Calculations on a Se atom (bonded to 2 C) of gaseous diethylselenium (SeEt2) (isolated-molecule calculation) with RPBE ΔSCF on r2SCAN+rVV10 geometries (remark: its lab check passed, but lacked some of these elements; its calibration, in a metal, may not carry over) yield a Se 3d5/2 ionization potential (IP, relative to vacuum, aligned to one experimental line) of 60.58 eV.